First-principles data

When interstitial Al in amorphous SiOCN containing 11% H (charge 0, mean over cells) is calculated with DD-PBE0 on r2SCAN geometries (remark: not checked against measurements; the glass is a bond-switching model; a lower path may be missing), the migration barrier over 10 Å from the lowest-energy site is 3.02 eV.
When an extra Na atom in borosilicate glass with four B to 15 Si (charge +1, mean over cells) is calculated with HSE06 on r2SCAN geometries (remark: not checked against measurements; the glass is a bond-switching model), the migration barrier over 10 Å from the lowest-energy site is 0.49 eV.
When an extra Ru atom in amorphous Ga2O3 (charge +3, mean over cells) is calculated with r2SCAN+rVV10 on r2SCAN geometries (remark: not checked against measurements; a learned potential made the glass; a saddle is unconfirmed; a lower path may be missing), the migration barrier over 10 Å from the lowest-energy site is 4.54 eV.
We ran DFT-r2SCAN on an extra Ga atom in OSG (SiCOH) with a methyl group on every Si (charge +1, mean over cells) (remark: not checked against measurements; the glass is a bond-switching model) and found that its migration barrier over 10 Å from the lowest-energy site is 0.83 eV.
When amorphous MgAl2O4 with one added Cu atom (charge 0, mean over cells) is calculated with PBEsol on r2SCAN geometries (remark: not checked against measurements; a learned potential made the glass; charge or spin leaves the guest in some cells), the migration barrier over 10 Å from the lowest-energy site is 1.65 eV.
We ran DFT-r2SCAN on an extra Ni atom in amorphous Si3N4 (charge 0, mean over cells) (remark: not checked against measurements; a learned potential made the glass; charge or spin leaves the guest in some cells; the guest binds to a flaw of the glass in some cells) and found that its migration barrier over 10 Å from the lowest-energy site is 2.50 eV.
When an additional La atom dissolved in a-SiC:H (42% H) (charge +1, mean over cells) is calculated with PBEsol on r2SCAN geometries (remark: not checked against measurements; the glass is a bond-switching model; a lower path may be missing), the migration barrier over 10 Å from the lowest-energy site is 2.49 eV.
When an additional Co atom dissolved in a-SiC:H (42% H) (charge 0, mean over cells) is calculated with HSE06 on r2SCAN geometries (remark: not checked against measurements; the glass is a bond-switching model; a lower path may be missing), the migration barrier over 10 Å from the lowest-energy site is 2.04 eV.
We ran r2SCAN+rVV10 on r2SCAN geometries on an Ge-atom interstitial in amorphous SiCN:H film material with hydrogen concentration of 39 at.% (charge 0, mean over cells) (remark: not checked against measurements; the glass is a bond-switching model; a lower path may be missing) and found that its migration barrier over 10 Å from the lowest-energy site is 2.90 eV.
We ran HSE06 on r2SCAN geometries on amorphous GeO2 with one added Cu atom (charge +1, mean over cells) (remark: not checked against measurements; a learned potential made the glass) and found that its migration barrier over 10 Å from the lowest-energy site is 0.73 eV.
We ran HSE06 on r2SCAN geometries on amorphous GeO2 with one added Mo atom (charge 0, mean over cells) (remark: not checked against measurements; a learned potential made the glass; an electronic state is unsure; a saddle is unconfirmed; a lower path may be missing; charge or spin leaves the guest in some cells) and found that its migration barrier over 10 Å from the lowest-energy site is 7.48 eV.
We ran DD-PBE0 on r2SCAN geometries on an extra Mo atom in phosphosilicate glass with one P to eight Si (charge +1, mean over cells) (remark: not checked against measurements; the glass is a bond-switching model; an electronic state is unsure; a lower path may be missing) and found that its migration barrier over 10 Å from the lowest-energy site is 1.92 eV.
When an extra Zn atom in amorphous InGaZnO4 (charge +2, mean over cells) is calculated with DFT-r2SCAN (remark: not checked against measurements; a learned potential made the glass; a lower path may be missing), the migration barrier over 10 Å from the lowest-energy site is 1.93 eV.
When amorphous Si3N4 with one added Ir atom (charge 0, mean over cells) is calculated with PBEsol on r2SCAN geometries (remark: not checked against measurements; a learned potential made the glass; the guest binds to a flaw of the glass in some cells), the migration barrier over 10 Å from the lowest-energy site is 3.53 eV.
We ran HSE06 on r2SCAN geometries on an La-atom interstitial in amorphous SiCN:H film material with hydrogen concentration of 39 at.% (charge +1, mean over cells) (remark: not checked against measurements; the glass is a bond-switching model; a lower path may be missing) and found that its migration barrier over 10 Å from the lowest-energy site is 4.20 eV.
We ran DFT-r2SCAN on amorphous Na2Si2O5 with one added Cu atom (charge +1, mean over cells) (remark: not checked against measurements; a learned potential made the glass; a saddle is unconfirmed; a lower path may be missing) and found that its migration barrier over 10 Å from the lowest-energy site is 1.87 eV.
When amorphous SiO2 with one added Rh atom (charge +1, mean over cells) is calculated with HSE06 on r2SCAN geometries (remark: the same calculation in r2SCAN missed its lab check; a learned potential made the glass), the migration barrier over 10 Å from the lowest-energy site is 0.56 eV.
When Na_i in a-SiN:H ([H] = 20 at.%) (charge +1, mean over cells) is calculated with r2SCAN+rVV10 on r2SCAN geometries (remark: not checked against measurements; the glass is a bond-switching model; the guest binds to a flaw of the glass in some cells), the migration barrier over 10 Å from the lowest-energy site is 1.29 eV.
When interstitial Mg in amorphous SiBCN containing 8% H (charge 0, mean over cells) is calculated with PBEsol on r2SCAN geometries (remark: not checked against measurements; the glass is a bond-switching model; the guest binds to a flaw of the glass in some cells), the migration barrier over 10 Å from the lowest-energy site is 2.96 eV.
When an extra Cu atom in hydrogenated amorphous silicon, with 10% H (charge +1, mean over cells) is calculated with PBEsol on r2SCAN geometries (remark: not checked against measurements; a learned potential made the glass), the migration barrier over 10 Å from the lowest-energy site is 1.05 eV.
We ran DD-PBE0 on r2SCAN geometries on one K interstitial in carbon-doped oxide (SiCOH) with one in four bridges being CH2 (charge +1, mean over cells) (remark: not checked against measurements; the glass is a bond-switching model) and found that its migration barrier over 10 Å from the lowest-energy site is 1.01 eV.
When interstitial Na in a bond-switching model of normal-density amorphous SiO2 (charge +1, mean over cells) is calculated with r2SCAN+rVV10 on r2SCAN geometries (remark: not checked against measurements; the glass is a bond-switching model), the migration barrier over 10 Å from the lowest-energy site is 0.44 eV.
When an extra Ru atom in borophosphosilicate glass with three B and two P to 14 Si (charge +1, mean over cells) is calculated with PBEsol on r2SCAN geometries (remark: not checked against measurements; the glass is a bond-switching model), the migration barrier over 10 Å from the lowest-energy site is 1.44 eV.
We ran PBEsol on r2SCAN geometries on amorphous Si4O5N2 with one added Mo atom (charge +1, mean over cells) (remark: not checked against measurements; a learned potential made the glass; a saddle is unconfirmed; an electronic state is unsure) and found that its migration barrier over 10 Å from the lowest-energy site is 2.33 eV.